Simulation summary

CdHg2Se3 (P3m1), (11-20) surface, 6.5 Å film
functional: PET-MAD-S 1.6 (machine-learned potential)
surface energy: 0.30 J m-2

orthorhombic InGaAl2Sb4 (Amm2)
functional: r²SCAN
a-axis lattice constant: 4.428 Å
lattice parameter b: 8.876 Å
unit-cell edge length c: 12.51 Å

Ni$_{3}$Sn$_{3}$Bi (Cm)
functional: GGA-PBEsol
E$_{form}$: -0.21 eV per atom

AlBN2 (R3m), (11-20) surface, 5.7 Å film
functional: HSE03
VBM depth below vacuum: 5.87 eV

Bi$_{2}$Sb$_{4}$Te$_{6}$Se$_{3}$, two-dimensional crystal
functional: r²SCAN
E$_{form}$: -0.19 eV per atom

Al2BN3 (Cmc21), (100) surface, 13.4 Å film
functional: r2SCAN+D4
surface energy: 3.12 J m-2

Fe$_{2}$Co$_{3}$Ni$_{3}$ (P$\bar{4}$m2), Pd incorporated on the Ni sublattice (next to 4 Co, 4 Fe and 4 Ni), Pd doping level: 16.7%
functional: GGA-PBEsol
a-axis lattice constant: 3.556 Å
unit-cell edge length c: 6.902 Å
doped-site bond distance d$_{avg}$, averaged over the 12 nearest neighbours: 2.525 Å
per-atom volume change ΔV/V$_{0}$: 3.141 %

LiAsF$_{6}$ (R$\bar{3}$), neutral F self-interstitial, 32-atom simulation cell
functional: HSE06@PBE
calculated electronic gap between occupied and empty levels: 4.456 eV
net μ$_{spin}$ per cell: 1 μB
largest on-site spin moment: 0.560 μB